Simulation summary

Task: estimate the r2SCAN meta-GGA result for Sc3Ga4Al2 (C2/m).
Answer: elastic constant (C11) 185 GPa, elastic constant (C12) 58.7 GPa, elastic constant (C13) 22.0 GPa, elastic constant (C22) 189 GPa, elastic constant (C23) 54.0 GPa and elastic constant (C33) 185 GPa

Task: estimate the HSE06 hybrid DFT result for CdMnO2Cl (P21/m, #11).
Answer: theoretical band gap 3.2 eV

Task: estimate the r2SCAN meta-GGA result for Cu2ZnSiTe2S2 (C2).
Answer: shear modulus 32.1 GPa, Young's modulus 83.3 GPa, Poisson ratio 0.30, density 5.12 g/cm³, hydrostatic bulk modulus 69.2 GPa and universal anisotropy index 0.80

Q: What does r2SCAN meta-GGA give for Sc4Co3Pd (P4/mmm, #123)?
A: The reflectance (450 nm) is 49 %, the reflectance (550 nm) is 42 %, the reflectance (633 nm) is 42 % and the reflectance (650 nm) is 43 %.